Calculated properties

With r2SCAN+rVV10 with HSE06 band edges, we obtain for CaS(100) on a PtP₂(100) substrate an Ev(CaS) - Ev(PtP₂) of -0.493 eV and an Ec(CaS) - Ec(PtP₂) of 1.15 eV. With r2SCAN+rVV10 with HSE06 band edges, we obtain for CaF₂(110) on a MgF₂(100) substrate an Ev(CaF₂) - Ev(MgF₂) of -0.448 eV and an Ec(CaF₂) - Ec(MgF₂) of -0.587 eV. With r2SCAN+rVV10 with HSE06 band edges, we obtain for LiI(110) on a rhombohedral GeTe(112̄0) substrate an Ev(LiI) - Ev(GeTe) of -2.02 eV and an Ec(LiI) - Ec(GeTe) of 2.24 eV. With r2SCAN+rVV10 with HSE06 band edges, we obtain for Mg₃Sb₂(0001) on a RbHoO₂(101̄4) substrate (remark: 4f levels left out) an Ev(Mg₃Sb₂) - Ev(RbHoO₂) of 3.48 eV and an Ec(Mg₃Sb₂) - Ec(RbHoO₂) of -1.06 eV. With r2SCAN+rVV10 with HSE06 band edges, we obtain for MgF₂(110) on a TcP₃(100) substrate an Ev(MgF₂) - Ev(TcP₃) of -5.92 eV and an Ec(MgF₂) - Ec(TcP₃) of 2.76 eV. With r2SCAN+rVV10 with HSE06 band edges, we obtain for BaZrO₃(100) on a UO₃(100) substrate an Ev(BaZrO₃) - Ev(UO₃) of -0.939 eV and an Ec(BaZrO₃) - Ec(UO₃) of 1.40 eV. Calculations on MgO(100) on a Ca₂AsI(101̄4) substrate with r2SCAN+rVV10 with HSE06 band edges yield an Ev(MgO) - Ev(Ca₂AsI) of -3.00 eV and an Ec(MgO) - Ec(Ca₂AsI) of 1.59 eV. With r2SCAN+rVV10 with HSE06 band edges, we obtain for P63mc ZnO(10-10) on I41/amd TbVO4(110) (remark: 4f levels left out) an Ev(ZnO) - Ev(TbVO₄) of 0.879 eV and an Ec(ZnO) - Ec(TbVO₄) of -1.05 eV. With r2SCAN+rVV10 with HSE06 band edges, we obtain for CaHI(001) on a hexagonal BN(0001) substrate an Ev(CaHI) - Ev(BN) of 0.188 eV and an Ec(CaHI) - Ec(BN) of -1.42 eV. With r2SCAN+rVV10 with HSE06 band edges, we obtain for tetragonal ZrO₂(100) on a BiGaO₃(001) substrate an Ev(ZrO₂) - Ev(BiGaO₃) of -0.465 eV and an Ec(ZrO₂) - Ec(BiGaO₃) of 2.29 eV. Calculations on MgO(100) on a Sr₃BiN(110) substrate with r2SCAN+rVV10 with HSE06 band edges yield an Ev(MgO) - Ev(Sr₃BiN) of -4.50 eV and an Ec(MgO) - Ec(Sr₃BiN) of 1.47 eV. With r2SCAN+rVV10 with HSE06 band edges, we obtain for Fm-3m RbF(100) on R-3m Ba3P2O8(0001) an Ev(RbF) - Ev(Ba₃P₂O₈) of -2.11 eV and an Ec(RbF) - Ec(Ba₃P₂O₈) of -1.42 eV.